When V_O + H near the interface of a-Al2O3 on a-InGa3Zn2O8 (0.3 Å into the amorphous InGa3Zn2O8 from interface 1) is calculated with r2SCAN meta-GGA (remark: one site in one model; one charge is only metastable; the passivant doesn't stay bonded at the defect; includes a wider rearrangement of the stack; its depth differs with its charge; the same calculation in HSE06 missed its lab check), the (+3/+2) charge transition level above the VBM of amorphous InGa3Zn2O8 is 3.96 eV.

We ran TASK on an O vacancy near the interface of amorphous HfO2 on amorphous InGa3Zn2O8 (2.6 Å into the amorphous InGa3Zn2O8 from interface 2, at a site bonded to 1 Ga + 1 In + 1 Zn) (remark: one site in one model; one charge is only metastable; the glass itself may hold the carrier; not converged with the cell's size; a lower structure may be missing; the same calculation in HSE06 missed its lab check) and found that its (+2/+1) charge transition level above the VBM of amorphous InGa3Zn2O8 is 2.92 eV.